Calculated properties

| Compound | Symmetry | Case | Functional | Remark | Result | measured |
|---|---|---|---|---|---|---|
| orthorhombic TaRuIrCu intermetallic | Pmmm, #47 | - | PBEsol | - | density of states within about 0.2 eV of the Fermi level 0.892 states/eV per atom; mean Fermi velocity 2.835 10⁵ m/s | - |
| hexagonal tantalum molybdenum indium carbide TaMoInC | P-6m2, #187 | - | HSE06 | - | density of states within about 0.2 eV of the Fermi level 0.368 states/eV per atom; shear modulus (Hill average) 97.87 GPa; Young's modulus (Hill average) 248.7 GPa; elastic constant C11 300.9 GPa; elastic constant C12 86.00 GPa; elastic constant C13 141.4 GPa | - |
| hexagonal tantalum titanium silicide TaTiSi | P-62m, #189 | - | rev-vdW-DF2 | - | density of states within about 0.2 eV of the Fermi level 0.894 states/eV per atom | - |
| HfRuCoGa | F-43m | - | LDA | - | density of states within about 0.2 eV of the Fermi level 0.124 states/eV per atom | - |
| tetragonal Au5Ni intermetallic | P4/mmm, #123 | - | PBEsol | - | density of states within about 0.2 eV of the Fermi level 0.457 states/eV per atom; shear modulus (Hill average) 30.70 GPa; Young's modulus (Hill average) 87.15 GPa; elastic constant C11 213.3 GPa; elastic constant C12 156.0 GPa; elastic constant C13 172.7 GPa | - |
| CoAuSn4 | P4/mmm | - | LDA | - | density of states within about 0.2 eV of the Fermi level 0.477 states/eV per atom | - |
| trigonal Sn3Ge4C | P3m1, #156 | - | r2SCAN+D3(BJ) | - | density of states within about 0.2 eV of the Fermi level 0.120 states/eV per atom | - |
| tetragonal Zr2FeHg intermetallic | P4/mmm, #123 | - | MN12-SX | - | density of states within about 0.2 eV of the Fermi level 0.362 states/eV per atom; spin polarisation near the Fermi level 16.21 %; largest spin moment on one atom 2.413 μB | - |
| rhombohedral YPdAu4 intermetallic | R3m, #160 | - | LDA (VWN) | doubtful: the average over energy may be far from the value at the Fermi level itself, and can even change the other way | density of states within about 0.2 eV of the Fermi level 0.482 states/eV per atom | - |
| LaIr | Cmcm | - | r2SCAN | - | density of states within about 0.2 eV of the Fermi level 0.241 states/eV per atom; mean Fermi velocity 2.829 10⁵ m/s; Drude plasma energy (mean over directions) 2.027 eV; resistivity times mean free path, ρλ (mean over directions) 64.32 10⁻¹⁶ Ω m² | - |
| hexagonal MoAl3 intermetallic | P63/mmc, #194 | at the lattice parameters of TiAl3 | LDA | - | density of states within about 0.2 eV of the Fermi level 0.795 states/eV per atom | - |
| tetragonal iron gallium telluride FeGa2Te4 | P-42m, #111 | -3.6% axial strain along [001] at fixed cross-section | TM | not the ground state | density of states within about 0.2 eV of the Fermi level 0.124 states/eV per atom; spin polarisation near the Fermi level 3.78 %; largest spin moment on one atom 3.173 μB | - |
| tetragonal CuNiZn2 intermetallic | P4/mmm, #123 | - | r2SCAN+rVV10 | - | density of states within about 0.2 eV of the Fermi level 0.408 states/eV per atom; mean Fermi velocity 6.735 10⁵ m/s | - |
| orthorhombic WNbCN | Pmma, #51 | - | LDA | - | density of states within about 0.2 eV of the Fermi level 0.246 states/eV per atom | - |
| orthorhombic TiV2Sn intermetallic | Ama2, #40 | at the lattice parameters of TiNb2Sn | LDA | - | density of states within about 0.2 eV of the Fermi level 1.928 states/eV per atom; spin polarisation near the Fermi level -12.52 %; largest spin moment on one atom 0.528 μB | - |
| tetragonal CaCo2SiP | I4mm, #107 | - | HISS | - | density of states within about 0.2 eV of the Fermi level 0.190 states/eV per atom | - |
| trigonal Rh2Ga2Sn intermetallic | P-3m1, #164 | - | r2SCAN+SOC | - | density of states within about 0.2 eV of the Fermi level 0.473 states/eV per atom | - |
| hcp Zn | P63/mmc | started as Cmcm | LDA | - | density of states within about 0.2 eV of the Fermi level 0.186 states/eV per atom; mean Fermi velocity 14.44 10⁵ m/s; Drude plasma energy (mean over directions) 9.223 eV; Drude plasma energy (in the basal plane) 8.654 eV; Drude plasma energy (along c) 10.27 eV; resistivity times mean free path, ρλ (mean over directions) 9.090 10⁻¹⁶ Ω m² | plasma energy = 10 eV |
| rhombohedral Ba2NiHg intermetallic | R3m, #160 | - | PBEsol | - | density of states within about 0.2 eV of the Fermi level 0.871 states/eV per atom; mean Fermi velocity 3.049 10⁵ m/s; shear modulus (Hill average) 4.10 GPa; Young's modulus (Hill average) 11.44 GPa; elastic constant C11 35.96 GPa; elastic constant C12 30.53 GPa | - |
| cubic V3Cr intermetallic | Fm-3m, #225 | - | LDA | - | density of states within about 0.2 eV of the Fermi level 1.350 states/eV per atom; mean Fermi velocity 4.174 10⁵ m/s | - |
| XA-type Fe2CoSi | - | -0.75% (001) biaxial strain | PBEsol | - | density of states within about 0.2 eV of the Fermi level 0.416 states/eV per atom; mean Fermi velocity 4.016 10⁵ m/s; spin polarisation near the Fermi level 45.41 %; largest spin moment on one atom 2.618 μB; energy relative to the unstrained cell 1.017 meV/atom; mean in-plane stress, positive in tension -1.990 GPa | - |
| tetragonal Pd3Ga2 intermetallic | I4/mmm, #139 | - | LAK | - | density of states within about 0.2 eV of the Fermi level 0.305 states/eV per atom | - |
| tetragonal MoRh6Ga intermetallic | P4/mmm, #123 | - | N12 | - | density of states within about 0.2 eV of the Fermi level 0.683 states/eV per atom | - |
| MoTi3Si4 | Pmm2 | - | LDA | - | density of states within about 0.2 eV of the Fermi level 0.532 states/eV per atom | - |
| tetragonal Zr4MgSn intermetallic | I422, #97 | at the lattice parameters of Zr4AlSn | LDA | - | density of states within about 0.2 eV of the Fermi level 1.033 states/eV per atom | - |
| tetragonal La4Pd2Zn2BC | I4/mmm, #139 | - | AM05 | - | density of states within about 0.2 eV of the Fermi level 0.661 states/eV per atom | - |
| hexagonal Ti4AsInN2 | P-6m2, #187 | at the lattice parameters of Ti4AuInN2 | MGGAC | - | density of states within about 0.2 eV of the Fermi level 0.563 states/eV per atom | - |
| hexagonal hafnium scandium boride HfScB4 | P6/mmm, #191 | - | revTPSS | - | density of states within about 0.2 eV of the Fermi level 0.217 states/eV per atom | - |
| Hf2SnAs3 | P-4m2 | on the lattice of Hf2GeAs3 | SCAN | - | density of states within about 0.2 eV of the Fermi level 0.230 states/eV per atom | - |
| tetragonal yttrium cobalt silicide YCoSi | P4/nmm, #129 | - | r2SCAN+SOC | - | density of states within about 0.2 eV of the Fermi level 0.529 states/eV per atom; largest spin moment on one atom 0.175 μB; largest orbital moment on one atom, in size 0.003 μB | - |
| orthorhombic MgScTiCSn | Pmmm, #47 | +2.25% [010] uniaxial strain | HSE03 | - | density of states within about 0.2 eV of the Fermi level 0.452 states/eV per atom; energy relative to the unstrained cell 4.555 meV/atom; uniaxial stress, positive in tension 3.802 GPa | - |
| face-centered cubic palladium | - | -1.5% (111) biaxial strain | rMS-RPBEl | - | density of states within about 0.2 eV of the Fermi level 2.033 states/eV per atom; mean Fermi velocity 3.139 10⁵ m/s; Drude plasma energy (mean over directions) 7.636 eV; Drude plasma energy (in the basal plane) 7.884 eV; Drude plasma energy (along c) 7.115 eV; resistivity times mean free path, ρλ (mean over directions) 4.231 10⁻¹⁶ Ω m² | unstrained Pd (Fm-3m): plasma energy = 5.5 eV, plasma energy = 6.5 eV (crystalline, Drude fit) |